{"compound": "Sc₂YCa", "space_group": "P4mm, no. 99", "method": "r2SCAN", "plasma frequency [eV]": 1.90, "square root of the mean-square Fermi velocity [×10⁵ m/s]": 3.20, "ρλ [×10⁻¹⁶ Ω m²]": 45.0, "minimum plasma frequency [eV]": 1.26, "maximum plasma frequency [eV]": 2.15, "electrical resistivity times electron mean free path (ρ·λ) for transport along the best axis [×10⁻¹⁶ Ω m²]": 36.0}
{"compound": "Sc5In", "space_group": "Cm", "method": "r2SCAN", "plasma frequency [eV]": 1.43, "square root of the mean-square Fermi velocity [×10⁵ m/s]": 1.73, "ρλ [×10⁻¹⁶ Ω m²]": 45.7, "minimum plasma frequency [eV]": 0.85, "maximum plasma frequency [eV]": 2.13, "electrical resistivity times electron mean free path (ρ·λ) for transport along the best axis [×10⁻¹⁶ Ω m²]": 22.5}
{"compound": "La12Zn5In", "space_group": "Immm", "method": "r2SCAN", "plasma frequency [eV]": 1.62, "square root of the mean-square Fermi velocity [×10⁵ m/s]": 1.77, "ρλ [×10⁻¹⁶ Ω m²]": 36.4, "minimum plasma frequency [eV]": 1.47, "maximum plasma frequency [eV]": 1.76, "electrical resistivity times electron mean free path (ρ·λ) for transport along the best axis [×10⁻¹⁶ Ω m²]": 31.6}
{"compound": "AgPd₄Mn₃", "space_group": "Pmmm, no. 47", "method": "r2SCAN", "plasma frequency [eV]": 4.26, "square root of the mean-square Fermi velocity [×10⁵ m/s]": 7.06, "ρλ [×10⁻¹⁶ Ω m²]": 21.1, "minimum plasma frequency [eV]": 3.43, "maximum plasma frequency [eV]": 4.71, "electrical resistivity times electron mean free path (ρ·λ) for transport along the best axis [×10⁻¹⁶ Ω m²]": 17.9}
{"compound": "La2Pd3Zn2", "space_group": "C2/m", "method": "r2SCAN", "plasma frequency [eV]": 3.35, "square root of the mean-square Fermi velocity [×10⁵ m/s]": 3.85, "ρλ [×10⁻¹⁶ Ω m²]": 18.5, "minimum plasma frequency [eV]": 2.77, "maximum plasma frequency [eV]": 3.77, "electrical resistivity times electron mean free path (ρ·λ) for transport along the best axis [×10⁻¹⁶ Ω m²]": 15.4}
{"compound": "Sn₄ZnMg₅", "space_group": "P4/mmm, no. 123", "method": "r2SCAN", "plasma frequency [eV]": 9.38, "square root of the mean-square Fermi velocity [×10⁵ m/s]": 13.7, "ρλ [×10⁻¹⁶ Ω m²]": 7.95, "minimum plasma frequency [eV]": 8.42, "maximum plasma frequency [eV]": 9.83, "electrical resistivity times electron mean free path (ρ·λ) for transport along the best axis [×10⁻¹⁶ Ω m²]": 7.33}
{"compound": "Ru₂CoTa", "space_group": "P4/mmm, no. 123", "method": "r2SCAN", "plasma frequency [eV]": 5.29, "square root of the mean-square Fermi velocity [×10⁵ m/s]": 4.01, "ρλ [×10⁻¹⁶ Ω m²]": 7.73, "minimum plasma frequency [eV]": 5.02, "maximum plasma frequency [eV]": 5.79, "electrical resistivity times electron mean free path (ρ·λ) for transport along the best axis [×10⁻¹⁶ Ω m²]": 6.32}
{"compound": "Al₂NbTi", "space_group": "I4̄m2, no. 119", "method": "r2SCAN", "plasma frequency [eV]": 3.95, "square root of the mean-square Fermi velocity [×10⁵ m/s]": 3.82, "ρλ [×10⁻¹⁶ Ω m²]": 13.4, "minimum plasma frequency [eV]": 3.63, "maximum plasma frequency [eV]": 4.51, "electrical resistivity times electron mean free path (ρ·λ) for transport along the best axis [×10⁻¹⁶ Ω m²]": 10.9}
{"compound": "Cu₁₃Ni₂", "space_group": "P1̄, no. 2", "method": "r2SCAN", "plasma frequency [eV]": 6.42, "square root of the mean-square Fermi velocity [×10⁵ m/s]": 6.86, "ρλ [×10⁻¹⁶ Ω m²]": 8.62, "minimum plasma frequency [eV]": 6.11, "maximum plasma frequency [eV]": 6.72, "electrical resistivity times electron mean free path (ρ·λ) for transport along the best axis [×10⁻¹⁶ Ω m²]": 8.17}
{"compound": "PdCu2Zn8", "space_group": "Imm2", "method": "r2SCAN", "plasma frequency [eV]": 6.67, "square root of the mean-square Fermi velocity [×10⁵ m/s]": 9.51, "ρλ [×10⁻¹⁶ Ω m²]": 11.2, "minimum plasma frequency [eV]": 5.37, "maximum plasma frequency [eV]": 7.46, "electrical resistivity times electron mean free path (ρ·λ) for transport along the best axis [×10⁻¹⁶ Ω m²]": 9.38}
{"compound": "Zr2Ni6Ge", "space_group": "P-3m1", "method": "r2SCAN", "plasma frequency [eV]": 3.28, "square root of the mean-square Fermi velocity [×10⁵ m/s]": 2.86, "ρλ [×10⁻¹⁶ Ω m²]": 14.5, "minimum plasma frequency [eV]": 2.92, "maximum plasma frequency [eV]": 3.91, "electrical resistivity times electron mean free path (ρ·λ) for transport along the best axis [×10⁻¹⁶ Ω m²]": 12.6}
{"compound": "Pd₈Mn₂P", "space_group": "Immm, no. 71", "method": "r2SCAN", "plasma frequency [eV]": 3.37, "square root of the mean-square Fermi velocity [×10⁵ m/s]": 4.52, "ρλ [×10⁻¹⁶ Ω m²]": 20.8, "minimum plasma frequency [eV]": 2.56, "maximum plasma frequency [eV]": 3.88, "electrical resistivity times electron mean free path (ρ·λ) for transport along the best axis [×10⁻¹⁶ Ω m²]": 15.9}
{"compound": "Sc2AuSi2", "space_group": "C2/m", "method": "r2SCAN", "plasma frequency [eV]": 3.13, "square root of the mean-square Fermi velocity [×10⁵ m/s]": 3.60, "ρλ [×10⁻¹⁶ Ω m²]": 19.9, "minimum plasma frequency [eV]": 2.37, "maximum plasma frequency [eV]": 3.85, "electrical resistivity times electron mean free path (ρ·λ) for transport along the best axis [×10⁻¹⁶ Ω m²]": 13.6}
{"compound": "Ba3Cd2As4", "space_group": "C2/m", "method": "r2SCAN+rVV10", "plasma frequency [eV]": 0.84, "square root of the mean-square Fermi velocity [×10⁵ m/s]": 2.94, "ρλ [×10⁻¹⁶ Ω m²]": 223, "minimum plasma frequency [eV]": 0.23, "maximum plasma frequency [eV]": 1.12, "electrical resistivity times electron mean free path (ρ·λ) for transport along the best axis [×10⁻¹⁶ Ω m²]": 133}
{"compound": "GaZn₂Ni", "space_group": "P6₃/mmc, no. 194", "method": "r2SCAN", "plasma frequency [eV]": 6.26, "square root of the mean-square Fermi velocity [×10⁵ m/s]": 9.32, "ρλ [×10⁻¹⁶ Ω m²]": 12.1, "minimum plasma frequency [eV]": 4.64, "maximum plasma frequency [eV]": 6.93, "electrical resistivity times electron mean free path (ρ·λ) for transport along the best axis [×10⁻¹⁶ Ω m²]": 10.3}
{"compound": "AlPd₂La₂", "space_group": "C2/c, no. 15", "method": "r2SCAN", "plasma frequency [eV]": 2.72, "square root of the mean-square Fermi velocity [×10⁵ m/s]": 3.14, "ρλ [×10⁻¹⁶ Ω m²]": 22.2, "minimum plasma frequency [eV]": 2.58, "maximum plasma frequency [eV]": 2.87, "electrical resistivity times electron mean free path (ρ·λ) for transport along the best axis [×10⁻¹⁶ Ω m²]": 19.5}
{"compound": "Cr₄V₂Ge₃C₃", "space_group": "C2/c, no. 15", "method": "r2SCAN", "plasma frequency [eV]": 2.11, "square root of the mean-square Fermi velocity [×10⁵ m/s]": 1.60, "ρλ [×10⁻¹⁶ Ω m²]": 18.9, "minimum plasma frequency [eV]": 1.63, "maximum plasma frequency [eV]": 2.32, "electrical resistivity times electron mean free path (ρ·λ) for transport along the best axis [×10⁻¹⁶ Ω m²]": 15.6}
{"compound": "Ir₅MoTi₄", "space_group": "P4/mmm, no. 123", "method": "r2SCAN", "plasma frequency [eV]": 5.41, "square root of the mean-square Fermi velocity [×10⁵ m/s]": 4.52, "ρλ [×10⁻¹⁶ Ω m²]": 8.64, "minimum plasma frequency [eV]": 4.97, "maximum plasma frequency [eV]": 5.62, "electrical resistivity times electron mean free path (ρ·λ) for transport along the best axis [×10⁻¹⁶ Ω m²]": 7.71}
{"compound": "ScY₃As₄", "space_group": "Cmmm, no. 65", "method": "r2SCAN", "plasma frequency [eV]": 1.79, "square root of the mean-square Fermi velocity [×10⁵ m/s]": 5.86, "ρλ [×10⁻¹⁶ Ω m²]": 93.8, "minimum plasma frequency [eV]": 1.71, "maximum plasma frequency [eV]": 1.94, "electrical resistivity times electron mean free path (ρ·λ) for transport along the best axis [×10⁻¹⁶ Ω m²]": 81.6}
{"compound": "Pd₂CuAgF₈", "space_group": "C2/m, no. 12", "method": "r2SCAN+U", "plasma frequency [eV]": 0.77, "square root of the mean-square Fermi velocity [×10⁵ m/s]": 0.79, "ρλ [×10⁻¹⁶ Ω m²]": 75.4, "minimum plasma frequency [eV]": 0.62, "maximum plasma frequency [eV]": 0.96, "electrical resistivity times electron mean free path (ρ·λ) for transport along the best axis [×10⁻¹⁶ Ω m²]": 54.4}
{"compound": "Sn₂Cu₉Ca", "space_group": "P4/mbm, no. 127", "method": "r2SCAN", "plasma frequency [eV]": 3.63, "square root of the mean-square Fermi velocity [×10⁵ m/s]": 4.78, "ρλ [×10⁻¹⁶ Ω m²]": 19.6, "minimum plasma frequency [eV]": 3.22, "maximum plasma frequency [eV]": 4.34, "electrical resistivity times electron mean free path (ρ·λ) for transport along the best axis [×10⁻¹⁶ Ω m²]": 14.6}
{"compound": "Y₂SbSe", "space_group": "Pmmn, no. 59", "method": "r2SCAN+rVV10", "plasma frequency [eV]": 4.24, "square root of the mean-square Fermi velocity [×10⁵ m/s]": 7.16, "ρλ [×10⁻¹⁶ Ω m²]": 20.3, "minimum plasma frequency [eV]": 3.73, "maximum plasma frequency [eV]": 4.68, "electrical resistivity times electron mean free path (ρ·λ) for transport along the best axis [×10⁻¹⁶ Ω m²]": 17.1}
{"compound": "Sr2Pd4SnSb3", "space_group": "P-4m2", "method": "r2SCAN", "plasma frequency [eV]": 4.55, "square root of the mean-square Fermi velocity [×10⁵ m/s]": 6.22, "ρλ [×10⁻¹⁶ Ω m²]": 15.3, "minimum plasma frequency [eV]": 3.48, "maximum plasma frequency [eV]": 5.01, "electrical resistivity times electron mean free path (ρ·λ) for transport along the best axis [×10⁻¹⁶ Ω m²]": 13.0}
{"compound": "InCuNi₂", "space_group": "I4/mmm, no. 139", "method": "r2SCAN", "plasma frequency [eV]": 6.09, "square root of the mean-square Fermi velocity [×10⁵ m/s]": 7.48, "ρλ [×10⁻¹⁶ Ω m²]": 10.1, "minimum plasma frequency [eV]": 5.19, "maximum plasma frequency [eV]": 7.56, "electrical resistivity times electron mean free path (ρ·λ) for transport along the best axis [×10⁻¹⁶ Ω m²]": 6.62}
{"compound": "Y₈Ge₃PSe₃", "space_group": "R3̄m, no. 166", "method": "r2SCAN+rVV10", "plasma frequency [eV]": 2.16, "square root of the mean-square Fermi velocity [×10⁵ m/s]": 3.90, "ρλ [×10⁻¹⁶ Ω m²]": 44.6, "minimum plasma frequency [eV]": 2.11, "maximum plasma frequency [eV]": 2.18, "electrical resistivity times electron mean free path (ρ·λ) for transport along the best axis [×10⁻¹⁶ Ω m²]": 44.0}
{"compound": "PdNbHf₂", "space_group": "P4/mmm, no. 123", "method": "r2SCAN", "plasma frequency [eV]": 5.27, "square root of the mean-square Fermi velocity [×10⁵ m/s]": 4.98, "ρλ [×10⁻¹⁶ Ω m²]": 9.23, "minimum plasma frequency [eV]": 3.96, "maximum plasma frequency [eV]": 5.81, "electrical resistivity times electron mean free path (ρ·λ) for transport along the best axis [×10⁻¹⁶ Ω m²]": 7.69}
{"compound": "Ga₄CrV₄", "space_group": "I4/mmm, no. 139", "method": "r2SCAN", "plasma frequency [eV]": 2.01, "square root of the mean-square Fermi velocity [×10⁵ m/s]": 1.97, "ρλ [×10⁻¹⁶ Ω m²]": 26.6, "minimum plasma frequency [eV]": 1.67, "maximum plasma frequency [eV]": 2.55, "electrical resistivity times electron mean free path (ρ·λ) for transport along the best axis [×10⁻¹⁶ Ω m²]": 18.7}
{"compound": "InTe₂Se", "space_group": "P2₁/m, no. 11", "method": "r2SCAN+rVV10", "plasma frequency [eV]": 6.26, "square root of the mean-square Fermi velocity [×10⁵ m/s]": 15.6, "ρλ [×10⁻¹⁶ Ω m²]": 19.6, "minimum plasma frequency [eV]": 0.41, "maximum plasma frequency [eV]": 7.81, "electrical resistivity times electron mean free path (ρ·λ) for transport along the best axis [×10⁻¹⁶ Ω m²]": 12.7}
{"compound": "RuCd₃Na₃O₈", "space_group": "R3̄m, no. 166", "method": "r2SCAN", "plasma frequency [eV]": 1.45, "square root of the mean-square Fermi velocity [×10⁵ m/s]": 2.06, "ρλ [×10⁻¹⁶ Ω m²]": 50.7, "minimum plasma frequency [eV]": 0.39, "maximum plasma frequency [eV]": 1.75, "electrical resistivity times electron mean free path (ρ·λ) for transport along the best axis [×10⁻¹⁶ Ω m²]": 35.0}
{"compound": "Mo₂WTa", "space_group": "P4/mmm, no. 123", "method": "r2SCAN", "plasma frequency [eV]": 7.25, "square root of the mean-square Fermi velocity [×10⁵ m/s]": 8.61, "ρλ [×10⁻¹⁶ Ω m²]": 8.50, "minimum plasma frequency [eV]": 7.19, "maximum plasma frequency [eV]": 7.36, "electrical resistivity times electron mean free path (ρ·λ) for transport along the best axis [×10⁻¹⁶ Ω m²]": 8.25}
{"compound": "Ta3VMo2", "space_group": "P4/mmm", "method": "r2SCAN", "plasma frequency [eV]": 4.70, "square root of the mean-square Fermi velocity [×10⁵ m/s]": 4.12, "ρλ [×10⁻¹⁶ Ω m²]": 10.4, "minimum plasma frequency [eV]": 3.48, "maximum plasma frequency [eV]": 5.20, "electrical resistivity times electron mean free path (ρ·λ) for transport along the best axis [×10⁻¹⁶ Ω m²]": 8.44}
{"compound": "Mg5Ag3", "space_group": "I4/mcm", "method": "r2SCAN", "plasma frequency [eV]": 4.79, "square root of the mean-square Fermi velocity [×10⁵ m/s]": 10.5, "ρλ [×10⁻¹⁶ Ω m²]": 23.7, "minimum plasma frequency [eV]": 4.73, "maximum plasma frequency [eV]": 4.83, "electrical resistivity times electron mean free path (ρ·λ) for transport along the best axis [×10⁻¹⁶ Ω m²]": 23.5}